Calculated properties

Crystal  Space group  Case  Theory  Remark  Result
monoclinic Ag₂CdSiSSe₃  Cm, #8  (001) plane strained biaxially by +1%  SevenNet-0 (machine-learned potential)  -  lowest optical phonon at the zone centre (negative if imaginary) 32.87 cm⁻¹
monoclinic Ir₂Ag₅  C2/m, #12  -  r2SCAN meta-GGA  -  lattice constant a 9.423 Å; lattice constant b 3.949 Å; lattice constant c 6.241 Å; density 13.27 g/cm³; mean distance to the nearest neighbour 2.696 Å; β of the conventional cell 95.48 °
triclinic Ti₅Cr  P1̄, #2  -  SevenNet-l3i5 (machine-learned potential)  -  shear modulus (Hill average) 21.09 GPa; Young's modulus (Hill average) 59.69 GPa; Poisson's ratio (Hill average) 0.415; longitudinal speed of sound in a polycrystal 5.402 km/s; transverse speed of sound in a polycrystal 2.061 km/s; elastic Debye temperature 274.9 K
orthorhombic MoPt₃  Pmmn, #59  (100) plane strained biaxially by -0.8%  MEAM (force field)  -  volume 14.8 Å³/atom
orthorhombic ordered La₂Se₁.₅S₁.₅  Pmc2₁, #26  -  r2SCAN+SOC  -  energy of formation -2.44 eV/atom
orthorhombic Fe₂BiSbO₈  Immm, #71  uniaxial strain ε = +1.6% along [100]  HSE06 hybrid DFT  -  lowest optical phonon at the zone centre (negative if imaginary) 80.28 cm⁻¹
hexagonal LaScIn₄  P6/mmm, #191  -  SOGGA11  without LO-TO splitting  top optical phonon 250 cm-1
orthorhombic GaAl₃P₃Sb  Amm2, #38  -  HISS  -  calculated band gap 1.27 eV
Au3SbSeTe3  R3m  -  DFT (PBEsol)  -  elastic constant C33 80.88 GPa; elastic constant C44 23.26 GPa; Poisson's ratio (Hill average) 0.314; longitudinal speed of sound in a polycrystal 3.077 km/s; transverse speed of sound in a polycrystal 1.603 km/s; elastic Debye temperature 182.0 K
rhombohedral CsIBr₂  R3̄m, #166  -  PET-OMAD-S+D3(BJ) (machine-learned potential)  -  bulk modulus 15 GPa
orthorhombic SrNi₂Si  Pmmn, #59  -  r2SCAN meta-GGA  without LO-TO splitting  top optical phonon 397 cm-1
tetragonal Co₂AgAl₃  P4/mmm, #123  -  PET-OMat-S (machine-learned potential)  -  shear modulus (Hill average) 64.02 GPa; Young's modulus (Hill average) 164.9 GPa; elastic constant C11 224.7 GPa; elastic constant C12 84.52 GPa; elastic constant C13 102.2 GPa; elastic constant C33 152.8 GPa
orthorhombic ordered CdS₀.₅Se₀.₅  Pmm2, #25  -  Stillinger-Weber (force field)  -  volume 26.2 Å³/atom
trigonal TaWS₃Te  P3m1, #156  uniaxial strain ε = +2% along [11̄00]  r2SCAN+D3(BJ)  without LO-TO splitting  top optical phonon 397 cm-1
PbHg3TeSe3  Cm  -  r2SCAN meta-GGA  -  density 7.893 g/cm³; mean distance to the nearest neighbour 2.674 Å; lattice constant a 8.469 Å; lattice constant b 8.933 Å; lattice constant c 7.447 Å; β of the conventional cell 118.8 °
cubic Al₃Sn  Pm3̄m, #221  -  PBEsol+D3(BJ)  -  density of states within about 0.2 eV of the Fermi level 0.415 states/eV per atom